First-principles data

hexagonal ErAgSn (space group No. 186); r²SCAN; minimum Ag–Sn interatomic distance: 2.79 Å; minimum Er–Ag interatomic distance: 3.01 Å
orthorhombic Ti2CuN (space group No. 63); r²SCAN; principal EFG component Vzz at the Cu site: 3.68 ×10²¹ V/m²; quadrupole asymmetry parameter for copper: 0.29; magnitude of CQ(Cu): 19.6 MHz; maximum copper nuclear quadrupole resonance (NQR) frequency: 9.93 MHz; principal EFG component Vzz at the N site: 0.07 ×10²¹ V/m²; quadrupole asymmetry parameter for nitrogen: 0.16
tetragonal TiTa3 (space group No. 123); r²SCAN; reflection dip wavelength λ_dip: 530 nm; reflectance R(λ_dip): 35 %
tetragonal Mn2Si (space group No. 139); r²SCAN; interband contribution to ε2 at 0.5 eV: 44; interband contribution to ε2 at 0.75 eV: 48; interband contribution to ε2 at 1 eV: 35; interband contribution to ε2 at 1.25 eV: 35; interband contribution to ε2 at 1.5 eV: 27; interband contribution to ε2 at 2 eV: 23
cubic Sr4Fe3InO12 (space group No. 229); r2SCAN+U (remark: metallic, and in good metals electrons carry most of the heat); Pugh's ratio B/G: 1.67; speed of sound (longitudinal): 6.97 km/s; transverse sound velocity: 4.02 km/s; average sound speed v_avg: 4.46 km/s; Debye temperature (ΘD): 581 K; minimum phonon thermal conductivity: 1.6 W/(m·K)
trigonal CsRbHfF6 (space group No. 163); r²SCAN; formation energy from the elements: -3.7 eV atom⁻¹
trigonal KNaPuF6 (space group No. 163); r2SCAN shifted to the HSE06 gap; RI at 589 nm (polarization ⊥ c): 1.43; refractive index along the c axis at 589 nm: 1.40
tetragonal AcSbOSe2 (space group No. 129); r2SCAN+rVV10; electron effective mass in the ab plane: 0.059 m_e; electron m* (∥ c): 47 m_e